DFT results

IrLaO4 in No. 14 | r²SCAN | magnetization M 0.00 μB per atom